DFT results

Q: What does r2SCAN+rVV10 give for hydroxylated monoclinic HfO2(001), with 7.6 bridging OH per nm², after replacing 0.9 OH per nm² by Cl (surface unit cell of 1.05 nm²) (remark: from a provisional projection)?
A: The average Hf-O back-bond ICOHP before surface modification (bonds that stay intact, surface Hf that receives 1 added Cl) is -4.76 eV and the final-state average ICOHP of the unbroken back bonds to O of surface Hf atoms having 1 added Cl neighbors is -4.87 eV.

Q: What does r2SCAN+rVV10 give for chlorine-modified amorphous InGaZnO4 (bare starting surface, 3.4 substitutions/nm², each replacing one O with 2 Cl) (surface unit cell of 1.16 nm²) (remark: a rebuilt layer, which a real surface needn't reach; from a provisional projection; one patch of a glass that a learned potential made)?
A: The average Ga-O back-bond ICOHP before surface modification (bonds that stay intact, surface Ga that receives 1 added Cl) is -5.53 eV and the final-state average ICOHP of the unbroken back bonds to O of surface Ga atoms having 1 added Cl neighbors is -6.15 eV.

Q: What does r2SCAN+rVV10 give for hydroxylated α-Al2O3(0001), with 15.3 bridging OH per nm², after adsorbing 1.5 HF per nm² (1.37 nm² cell) (remark: a rebuilt layer, which a real surface needn't reach; from a provisional projection)?
A: The average Al-O back-bond ICOHP before surface modification (bonds that stay intact, surface Al that receives 1 added F) is -4.79 eV and the final-state average ICOHP of the unbroken back bonds to O of surface Al atoms having 1 added F neighbors is -4.88 eV.

Task: estimate the r2SCAN+rVV10 result for the reconstructed clean β-Ga2O3(010) surface after replacement of 0.7 O atoms per nm² with 2 Cl each (surface unit cell of 1.37 nm²) (remark: a rebuilt layer, which a real surface needn't reach; from a provisional projection).
Answer: average Ga-O back-bond ICOHP before surface modification (bonds that stay intact, surface Ga that receives 1 added Cl) -4.53 eV and final-state average ICOHP of the unbroken back bonds to O of surface Ga atoms having 1 added Cl neighbors -5.42 eV

Task: estimate the r2SCAN+rVV10 result for a rearranged form of α-cristobalite SiO2(101) with NH2, after replacing 4.9 NH2 per nm² by Cl (surface unit cell of 1.63 nm²) (remark: from a provisional projection; the surface is metastable, as it has a lower form).
Answer: average Si-O back-bond ICOHP before surface modification (bonds that stay intact, surface Si that receives 1 added Cl) -8.89 eV and final-state average ICOHP of the unbroken back bonds to O of surface Si atoms having 1 added Cl neighbors -8.83 eV